Calculations on gaseous CH2FCHF2 (name: 1,1,2-trifluoroethane) with PBE0-D3(BJ)//ωB97X-D3(BJ) (remark: not checked against measurements; the ion is at best metastable) yield an adiabatic EA (anion relaxes to weakly associated fragments) of -0.40 eV and an anion VDE (anion is a weakly bound complex of fragments) of 3.66 eV.

With RPBE ΔSCF on r2SCAN+rVV10 geometries, we obtain for a C atom (in C9H15Pt; bonded to 3 H and Pt; 5.4 Å above the adsorbate-free surface's top heavy atom) of the adsorbed product of the step Pt(MeCp)Me3 → C9H15Pt* + H* (Pt(MeCp)Me3 dissociates at a C-H bond of the ring's methyl) on p(2×2)-O/Ir(111) (0.25 ML, fcc hollow) (adsorbed at a surface density of 0.98 × 10¹⁴ per cm²) (remark: its lab check passed, but had no case like this; the product may have lower forms; a charge-transfer final state, so the main line may lie higher) a C 1s core-level binding energy (CLBE, Fermi-level reference, aligned to one measured peak) of 284.14 eV.

With harmonic transition-state theory on rev-vdW-DF2, we obtain for the reaction NH* → H* + N* on Al/Ni-terminated NiAl(110) precovered with 10.7 O per nm² (0.94 nm² cell) (remark: this method missed its lab check on clean surfaces' barriers; the surface itself rearranges) a log10 k_b (s⁻¹ per site, unit coverages) at 300 °C of 3.0.

With harmonic transition-state theory on RPBE//rev-vdW-DF2, we obtain for the reaction Co(cyclo[CCHCHCHCH])(CO)2* → Co(CO)2* + cyclo[CCHCHCHCH]* on Co/Si-terminated CoSi(100) (remark: the barrier may be far too high, as the path may not begin at the reactant's lowest pose; only an estimate, as no saddle converged) a log10 k_fwd (s⁻¹) at 200 °C of 5.8, a log10 k_fwd (s⁻¹) at 300 °C of 7.3, a log10 k_fwd (s⁻¹) at 400 °C of 8.3 and a log10 k_b (s⁻¹ per site, unit coverages) at 300 °C of 8.6.

Calculations on 2-atom Ru nucleus on an Ag(111) substrate (most stable horizontal arrangement) with r2SCAN+rVV10 yield a shortest Ru-Ru distance in the cluster of 2.29 Å, a shortest adsorbate–Ag(surface) distance of 2.67 Å, a total Bader charge of the cluster of 0.11 e, a total Hirshfeld spin moment of the cluster of 4.8 μB and an adhesion energy of the cluster to the support, without cluster relaxation energy (positive = attractive) of 4.29 eV.

With r2SCAN+rVV10, we obtain for GaN(0001) with 75% of the surface Ga atoms terminated by OH and 25% by H2O, after adsorption of 7.6 HCl/nm² (surface unit cell of 1.05 nm²) (remark: a rebuilt layer, which a real surface needn't reach; the polar slab has an unscreened field; the starting surface has a lower form) a no. of broken back bonds (whole cell) of 6.

With RPBE//rev-vdW-DF2, we obtain for the reaction Si3H8* + Cl* → SiH3SiH2SiH2* + HCl* on Si-terminated C54-TiSi2(111) precovered with 10.3 Cl per nm² (1.36 nm² cell) (remark: not checked against measurements; the surface itself rearranges; the layer rearranges into a lower form than its reference; an adsorbed state may be short-lived; it may split as it lands; the layer has a lower arrangement that the search missed; may include a further rebuilding of the surface) a surface reaction energy ΔE, each adsorbate in its own cell of 1.21 eV.

Calculations on wurtzite AlN with Ca on 8.33% of the cation sites and Hf on 8.33% of the cation sites (stress-free, one quasi-random Al40Ca4Hf4N48 cell, lowest unconstrained path found for polarization reversal in 48 formula units) with r2SCAN+rVV10 yield a V‡ per cation site of 22.74 Å3, an axial ratio c/a of the saddle-point configuration of 1.574 and a calculated band gap E_g (at the transition state) of 3.10 eV.

Calculations on the gas-phase reaction WO2I2 → WOI2 + O with r2SCAN-D4//PBE0-D3(BJ) (remark: not checked against measurements) yield a bond-breaking enthalpy at 298 K of 694.5 kJ mol⁻¹.

Calculations on vacant O site in amorphous In–Ga–Zn oxide (In:Ga:Zn = 1:2:1) (averaged over 3 sites whose O site has 2 Ga and 1 Zn neighbours) with HSE06 (remark: a learned potential made the glass; probably too shallow; leaves out levels buried in the valence band) yield an occupied Kohn–Sham defect level relative to the CBM, q = 0 of -2.03 eV.

With PBEsol on r2SCAN geometries, we obtain for the twin lamella three spacings thick on (111) in GaSb (space group F-43m) (both faces together) (remark: not checked against measurements) a fault energy per unit area of 42.1 mJ/m².

With PBE0-D3(BJ)//ωB97X-D3(BJ), we obtain for the gas-phase dissociative electron attachment e⁻ + (SiMeCl2)2 → CH3SiCl2SiCl2CH2 + H⁻ (parent molecule: 1,1,2,2-tetrachloro-1,2-dimethyldisilane) (remark: not checked against measurements) an E_th (thermochemical, 0 K) of 3.63 eV.